## orthorhombic gadolinium trifluoride [Pnma, no. 62]
HSEsol results
calculated band gap: 9.7 eV
experiment: GdF3 (Pnma): band gap 11.0 eV (film)

## monoclinic Sn₂SiSe₂S₂ [Cm, no. 8]
AM05 results
remark: doubtful: the cells may differ in a second way, such as a distortion that only some of them made, so their differences needn't come from the stated change
calculated band gap: 1.3 eV

## Ta2WMo8 [C2/m], (001) surface, 13.6 Å film
HSE results
calculated band gap: 0.0 eV

## cubic TaAlCo₄ [F-43m, no. 216]
AM05 results
calculated band gap: 0.0 eV

## orthorhombic IrAg₂NiAl₄ [Fmm2, no. 42]
HSE results
calculated band gap: 0.0 eV

## orthorhombic ZnTaNbN₄ [Imma, no. 74]
r²SCAN results
calculated band gap: 0.4 eV

## tetragonal TaRh₂Al [I4/mmm, no. 139]
GGA-PBEsol results
calculated band gap: 0.0 eV

## monoclinic HfZrSe₂Te₂ [C2/m, no. 12]
LDA results
calculated band gap: 0.0 eV

## orthorhombic CsNa₂F₃(010) [Immm, no. 71], 11.4 Å thick layer
HSE12s results
calculated band gap: 7.0 eV

## K2MoO2S2 [C2/c], (001) surface, 4.1 Å film
WC results
calculated band gap: 2.6 eV

## LiTl₂TiCl₆, (10-10) surface slab, ca. 12 Å thick, in the ordered crystal's own setting
r²SCAN results
calculated band gap: 0.7 eV

## monoclinic CsRbNa₂Cd₂O₄ [C2, no. 5]
DD-r2SCANH results
calculated band gap: 3.7 eV

## orthorhombic Ru₅AuGa₆(001) [Immm, no. 71], 19.1 Å thick layer
HSE results
calculated band gap: 0.0 eV

## hexagonal Mg₃RuRh₂Sn₃(10-10) [P-62m, no. 189], 6.5 Å thick layer
GGA-PBEsol results
calculated band gap: 0.0 eV

## monoclinic Ag₅Cu₃(100) [C2/m, no. 12], 13.5 Å thick layer
r²SCAN results
calculated band gap: 0.0 eV

## Cd2Ge2P3As [C2]
GGA-PBEsol results
calculated band gap: 0.5 eV

## IrRhCoAl3 [P4mm], (110) surface, 4.2 Å film
r²SCAN results
calculated band gap: 0.0 eV

## orthorhombic Y₄BSe₂S [Cmmm, no. 65]
r²SCAN results
calculated band gap: 0.0 eV

## monoclinic Mg₄Hg₆Te₅S₃Se₂ [C2, no. 5]
HSE12 results
calculated band gap: 1.1 eV

## rocksalt indium(III) arsenide
GGA-PBEsol results
calculated band gap: 0.0 eV
experiment: InAs (F-43m): band gap 0.35 eV (bulk)

## orthorhombic Ti₃Pt₂NiSi₃(010) [Imm2, no. 44], 12.2 Å thick layer
r2SCAN+rVV10 results
calculated band gap: 0.3 eV

## orthorhombic ZrRuAl(100) [Cmcm, no. 63], 6.1 Å thick layer
GGA-PBEsol results
calculated band gap: 0.0 eV

## monoclinic Pd₄Cu₃In₂(100) [C2/m, no. 12], 8.0 Å thick layer
GGA-PBEsol results
calculated band gap: 0.0 eV

## tetragonal VPt₇(100) [I4/mmm, no. 139], 3.9 Å thick layer
HSE results
calculated band gap: 0.0 eV